Calculated properties

In substituting for Si (next to 1 Mo, 3 Nb, 9 Si and 1 Ti) in TiNb2MoSi8 (C222) (1 in 16) was studied in rev-vdW-DF2, where its density of states N(E) averaged over approximately E_F ± 0.4 eV equals 0.376 states/eV per atom. The (112̄0) facet of BAlN₂ (P3m1) (8.6 Å thick) was studied in DFT-HSE06, where its theoretical E_g (direct) equals 3.806 eV. Within DFT-PBEsol, a scandium substitutional on hafnium (Sc_Hf) in HfZrO₄ (I4̄m2) (1 of 5 replaced) is found to have a unit-cell edge length a of 4.001 Å, a unit-cell edge length c of 10.54 Å, a mean dopant–neighbour distance over the 6 closest atoms of 2.099 Å and a volumetric strain based on volume per atom of -0.011 %. CuSiO3 (Cm) was studied in PBE+D3, where its total magnetic moment per atom equals 0.14 μ_B/atom.